Calculated properties

| Crystal | Space group | Case | Functional | Remark | Result |
|---|---|---|---|---|---|
| beta-Si3N4 (0001) (clean surface) | - | C atom (bonded to H, O and 2 C; one of 4 alike) of intact adsorbed Ti(OiPr)4, surface coverage 0.67 nm⁻² | r2SCAN+rVV10 | the surface is metastable, as it has a lower form | bond length C-H 1.09 Å; bond length C-O 1.43 Å; bond length C-C 1.52 Å; height above the adsorbate-free surface's top heavy atom 3.0 Å |
| theta-alumina | C2/m | N-N pair (N_O–N_O), +2 charge state, O site with coordination number 3, point group Ci (1̄) | r2SCAN | - | bond length N-N (at the defect) 1.265 Å; net spin moment 0 μB |